Simulation summary

Q: What does hybrid DFT (HSE06) give for orthorhombic Pb5S3SeTe [Imm2]?
A: The calculated widest band gap in the vicinity of the Fermi level is 0.668 eV and the calculated highest occupied to lowest unoccupied eigenvalue gap is 0.668 eV.

Q: What does HISS give for rhombohedral potassium sodium mercury bromide KNaHg2Br6 [R-3]?
A: The calculated widest band gap in the vicinity of the Fermi level is 3.673 eV and the calculated highest occupied to lowest unoccupied eigenvalue gap is 3.673 eV.

Task: estimate the DD-RSH-CAM result for a Ga-for-Cd substitution (GaCd) in monoclinic cesium tetraiodocadmate [P2_1/m] (1 in 4) (remark: doubtful).
Answer: calculated widest band gap in the vicinity of the Fermi level 2.284 eV

Q: What does r²SCAN+rVV10 give for a neutral Cl self-interstitial (Cl_i) in tetragonal cesium manganese chloride Cs3MnCl5 [I4/mcm] (36-atom cell)?
A: The calculated widest band gap in the vicinity of the Fermi level is 1.518 eV and the calculated highest occupied to lowest unoccupied eigenvalue gap is 0.999 eV.

Q: What does r²SCAN+D3(BJ) give for an O-for-N substitution (ON) (next to 2 In, 2 Sc and 2 Y) in tetragonal yttrium scandium indium nitride Y2Sc3In3N8 [P-4m2] (1 in 16)?
A: The calculated widest band gap in the vicinity of the Fermi level is 0.600 eV and the calculated highest occupied to lowest unoccupied eigenvalue gap is 0.000 eV.

Q: What does GW (G₀W₀@r²SCAN) give for Si substituting for C (2-fold site) in K3CuC4N4 [R3c] (1 in 8)?
A: The calculated widest band gap in the vicinity of the Fermi level is 5.590 eV and the calculated highest occupied to lowest unoccupied eigenvalue gap is 5.590 eV.

Task: estimate the DFT (LDA) result for lime (calcium oxide).
Answer: calculated widest band gap in the vicinity of the Fermi level 3.454 eV and calculated highest occupied to lowest unoccupied eigenvalue gap 3.454 eV
Experimentally, CaO (Fm-3m) has a band gap of 6.9 eV (direct, optical).

Q: What does PBE0 give for monoclinic Mg2Sn2GeO8 [C2/m]?
A: The calculated widest band gap in the vicinity of the Fermi level is 4.858 eV and the calculated highest occupied to lowest unoccupied eigenvalue gap is 4.858 eV.

Task: estimate the SCAN+rVV10 result for tetragonal tin silicide Sn3Si5 [I-42m].
Answer: calculated widest band gap in the vicinity of the Fermi level 0.716 eV and calculated highest occupied to lowest unoccupied eigenvalue gap 0.716 eV

Q: What does hybrid DFT (HSE06) give for neutral Te on the Zn site (TeZn) (site 7 of 7) in rhombohedral Zn7S6Te [R3m] (42-atom cell)?
A: The calculated widest band gap in the vicinity of the Fermi level is 1.169 eV and the calculated highest occupied to lowest unoccupied eigenvalue gap is 1.169 eV.

Task: estimate the DFT (PBEsol) result for monoclinic silver rhodium fluoride AgRhF4 [P2_1/c].
Answer: calculated widest band gap in the vicinity of the Fermi level 0.493 eV and calculated highest occupied to lowest unoccupied eigenvalue gap 0.493 eV

Task: estimate the hybrid DFT (HSE06) result for an Al-for-Cd substitution (AlCd) (site 3 of 4) in monoclinic Cd4ZnSeTe4 [Cm] (8.33% Al).
Answer: calculated widest band gap in the vicinity of the Fermi level 1.448 eV and calculated highest occupied to lowest unoccupied eigenvalue gap 0.000 eV